Simulation summary

α-cristobalite SiO2(101) at a single-silanol coverage of 4.9 groups/nm², etch step (*O)SiCl3 + HCl(g) + H2O(g) → *OH + H2O(g) + SiCl4(g) (HCl breaking the last Si-O back bond, with H2O as the proton's relay; once the site has reacted with 2 HCl), in-plane cell area of 1.63 nm²
functional: rev-vdW-DF2//r²SCAN+rVV10
remark: not checked against measurements; a proton is already shared or passed in the adsorbed state; other bonds change too
pre-reaction coadsorption energy of the two molecules (negative values indicate binding): -1.30 eV